Calculated properties

r²SCAN with HSE06 band edges predicts that a Ti antisite on the Sn site in Ba₂TiSnO₆ (space group Fm3̄m) (defect formation energy minimized over growth conditions) (remark: further charges may be stable) has a defect formation energy E^f for a mid-gap Fermi level of 0.19 eV.